Computed values

- CH2NC(CH3)NC adsorbed on Ru(10-15): optB88-vdW//rev-vdW-DF2 (remark: the same calculation in rev-vdW-DF2 missed its lab check) formation energy relative to CH4(g), NH3(g) and H2(g) 3.44 eV
- SiH2Br on W(110): r2SCAN+rVV10//rev-vdW-DF2 (remark: the same calculation in rev-vdW-DF2 missed its lab check) formation energy relative to SiH4(g), HBr(g) and H2(g) -3.58 eV
- Rh(CO)4 on CO-precovered Rh(111) (4.0 CO/nm²), 1.01 nm² surface supercell: optB88-vdW//rev-vdW-DF2 (remark: the same calculation in rev-vdW-DF2 missed its lab check on clean surfaces; a ligand is bound by another atom than usual) formation energy referenced to solid Rh and gas-phase CH4, H2O and H2 4.42 eV, change in adsorption energy relative to the clean surface (positive = weaker binding) 0.09 eV
- Mo(CH2CHCH2) adsorbed on Mo(321): rev-vdW-DF2 (remark: this method missed its lab check) ΔEf (vs. Mo(s), CH4(g), H2(g)) 1.57 eV
- an N vacancy near the interface of Si3N4 on the polar faces of GaN, 4.0 Å into the amorphous Si3N4 from interface 2, the N face, (000-1), of GaN against Si3N4, at a site bonded to 3 Si, Fermi level at the VBM of GaN, against N2 molecules: r2SCAN meta-GGA (remark: one site in one model; not checked against measurements) formation energy of the defect with charge q = +2 -0.83 eV, formation energy of the defect with charge q = +1 -0.12 eV, formation energy of the defect with charge q = 0 2.92 eV
- S vacancy near the interface of amorphous SiO2 on single-layer MoS2, 1.5 Å into the monolayer MoS2 from interface 2, at a site bonded to 3 Mo, Fermi level at the VBM of monolayer MoS2, against orthorhombic S8: HSE06+D3(BJ) (remark: one site in one model; the defect moves or rebonds away from this site; includes a wider rearrangement of the stack; not converged with the cell's size; not checked against measurements) formation energy of the defect with charge q = +2 3.32 eV
- AlHF on Al/Co-terminated CoAl(110): RPBE//rev-vdW-DF2 (remark: the same calculation in rev-vdW-DF2 missed its lab check) energy of formation from Al(s) and HF(g) -2.94 eV
- HfN (hafnium nitride) [No. 225], neutral point defect V_N, rich limits from the elemental reference phases or the onset of spontaneous vacancy formation, neglecting secondary compound phases: optB86b-vdW on r2SCAN geometries (remark: not checked against measurements) Hf-rich formation energy 0.00 eV, N-rich formation energy 1.66 eV
- fluorine interstitial defect in amorphous In-Ga-Zn oxide of metal composition In:Ga:Zn = 2:1:2, fluoride site at q = -1, bond lengths F–Zn 1.95 Å and F–In 2.09 Å, EF at the CBM, referenced to ½F2: DD-PBE0 (remark: a learned potential made the glass; not checked against measurements; one site in one model) formation energy at charge -1 -2.87 eV
- TiCp adsorbed on Si-terminated TiSi(210) (axes b < c < a): RPBE//rev-vdW-DF2 (remark: the same calculation in rev-vdW-DF2 missed its lab check) ΔEf (vs. Ti(s), CH4(g), H2(g)) 5.50 eV
- cyclo[C(CH2CH3)(SiH)CHCHCHCH] adsorbed on Ni/Si-terminated NiSi(010) (axes b < a < c): r2SCAN+rVV10//rev-vdW-DF2 (remark: the same calculation in rev-vdW-DF2 missed its lab check) formation energy relative to CH4(g), SiH4(g) and H2(g) 5.26 eV
- SiI2N(CH3)2 adsorbed on the silicon-terminated (021) face of the C49 polymorph of TiSi2 (a axis shortest, b axis longest): RPBE//rev-vdW-DF2 (remark: the same calculation in rev-vdW-DF2 missed its lab check; some starts fell apart, so it may be short-lived) E_form relative to CH4, NH3, SiH4, HI and H2 gases 0.92 eV
- near-interfacial C atom occupying one Si site in a stack of SiO2 on the polar planes of 4H-SiC, 3.2 Å into the 4H-SiC from interface 1, the Si face, (0001), of 4H-SiC against SiO2, at a site bonded to 4 C, Fermi level at the VBM of 4H-SiC, against graphite and Si: r2SCAN meta-GGA (remark: one site in one model; not checked against measurements) formation energy of the defect with charge q = +1 4.69 eV, formation energy of the defect with charge q = 0 4.19 eV, formation energy of the defect with charge q = -1 6.97 eV
- surface-bound CH3CHCH on aluminum-terminated θ-CuAl2(001): optB88-vdW//rev-vdW-DF2 (remark: the same calculation in rev-vdW-DF2 missed its lab check) reaction energy of formation from gaseous CH4 and gaseous H2 1.78 eV
- Mo(NH2)Cl2 adsorbed on Mo/N-terminated β-Mo2N(001): RPBE//rev-vdW-DF2 (remark: the same calculation in rev-vdW-DF2 missed its lab check; some starts fell apart, so it may be short-lived) formation energy referenced to solid Mo and gas-phase HCl, NH3 and H2 -2.38 eV
- interstitial O2 in low-density a-InGaZnO4 (5.53 g/cm³), EF = E_CBM, with respect to O2(g), site bordering a void, geometry at charge 0: spin-triplet O2, both O atoms without metal bonds: r2SCAN meta-GGA (remark: a learned potential made the glass; not checked against measurements, and a related check on crystals missed; without dispersion; one site in one model; includes a lasting rearrangement of the glass) formation energy at charge -1 -0.06 eV